First-principles data

We ran r2SCAN-D4//ωB97X-D3(BJ) on the reactant complex of the gas-phase oxygen transfer Co(CO)3 + N2O → CoO(CO)3 + N2 (doublet state) (remark: not checked against measurements; spin-contaminated) and found that its enthalpy relative to the separated reactants at 298 K is -52.5 kJ mol⁻¹. We ran PW6B95-D3(BJ)//ωB97X-D3(BJ) on the product complex of the gas-phase reaction Hf(CH3O)3Cp + HOSiH2OSiH2OH → Hf(OSiH2OSiH2OH)(CH3O)2Cp + CH3OH (singlet; path: direct proton transfer from the second OH; second reactant: a molecular model of a pair of neighbouring silanols; surface modeled: silica) (remark: not checked against measurements) and found that its enthalpy relative to the separated reactants at 298 K is -96.3 kJ mol⁻¹. We ran ωB97M-V//ωB97X-D3(BJ) on the reactant complex of the gas-phase abstraction Mo((CH3)3CN)2(N(CH3)2)2 + H → Mo(CH3C(CH2)(CH3)N)((CH3)3CN)(N(CH3)2)2 + H2 (doublet state) (remark: not checked against measurements) and found that its enthalpy relative to the separated reactants at 298 K is -48.2 kJ mol⁻¹. We ran PW6B95-D3(BJ)//ωB97X-D3(BJ) on the post-reaction complex of the ligand exchange SiHCl3 + AlH(CH3)2 → SiH2Cl2 + Al(CH3)2Cl in the gas phase (calculated as a singlet) (remark: not checked against measurements) and found that its enthalpy relative to the separated reactants at 298 K is -112.8 kJ mol⁻¹. We ran PW6B95-D3(BJ)//ωB97X-D3(BJ) on the product complex of the gas-phase protolysis Ir(EtCp)(cod) + N2H4 → Ir(NH2NH)(cod) + EtCpH (singlet; EtCpH: 1-ethylcyclopentadiene, cod: 1,5-cyclooctadiene) (remark: not checked against measurements) and found that its enthalpy relative to the separated reactants at 298 K is 77.3 kJ mol⁻¹. When the post-reaction complex of the ligand exchange GaF3 + Al(CH3)2Cl → GaClF2 + Al(CH3)2F in the gas phase (calculated as a singlet) is calculated with r2SCAN-D4//ωB97X-D3(BJ) (remark: not checked against measurements), the enthalpy relative to the separated reactants at 298 K is -242.6 kJ mol⁻¹. We ran r2SCAN-D4//ωB97X-D3(BJ) on the product complex of the gas-phase reaction Al(CH3CH(CH3)O)(CH3)2 + Si(OH)(NH2)3 → Al(OSi(NH2)3)(CH3)2 + CH3CH(CH3)OH (singlet; second reactant: a molecular model of a silanol on nitride; surface modeled: silicon nitride) (remark: not checked against measurements) and found that its enthalpy relative to the separated reactants at 298 K is -154.1 kJ mol⁻¹. We ran ωB97M-V//ωB97X-D3(BJ) on the exit-channel complex of the gas-phase WOF4 + H → WOF3 + HF abstraction (doublet state) (remark: not checked against measurements; strong spin-orbit coupling is left out) and found that its enthalpy relative to the separated reactants at 298 K is -82.0 kJ mol⁻¹. When the product complex of the gas-phase silylation Cu(iPr-amd) + SiH4 → Cu(SiH3) + HiPr-amd (singlet; HiPr-amd: N,N'-diisopropylacetamidine, iPr-amd: N,N'-diisopropylacetamidinate) is calculated with r2SCAN-D4//ωB97X-D3(BJ) (remark: not checked against measurements), the enthalpy relative to the separated reactants at 298 K is -178.4 kJ mol⁻¹. We ran PW6B95-D3(BJ)//ωB97X-D3(BJ) on the entrance-channel complex of the gas-phase HfI4 + Si(OH)(CH3)(OSiH3)2 → Hf(OSi(CH3)(OSiH3)2)I3 + HI reaction (singlet; second reactant: a molecular model of a silanol beside a methyl; surface modeled: a low-k organosilicate) (remark: not checked against measurements) and found that its enthalpy relative to the separated reactants at 298 K is -83.6 kJ mol⁻¹. When the reactant complex of the gas-phase ligand exchange Ir(MeCp)(cod) + AlH3 → IrH(cod) + AlH2(MeCp) (singlet; cod: 1,5-cyclooctadiene) is calculated with ωB97M-V//ωB97X-D3(BJ) (remark: not checked against measurements), the enthalpy relative to the separated reactants at 298 K is -70.1 kJ mol⁻¹. We ran PBE0-D3(BJ)//ωB97X-D3(BJ) on the exit-channel complex of the gas-phase NbBr5 + SiCl3 → NbBr4 + SiBrCl3 abstraction (doublet state) (remark: not checked against measurements) and found that its enthalpy relative to the separated reactants at 298 K is -151.8 kJ mol⁻¹. We ran PW6B95-D3(BJ)//ωB97X-D3(BJ) on the reactant complex (RC) of the silylation GaF3(g) + Si2H6(g) → Ga(SiH3)F2(g) + SiH3F(g) (calculated as a singlet) (remark: not checked against measurements) and found that its enthalpy relative to the separated reactants at 298 K is -40.4 kJ mol⁻¹.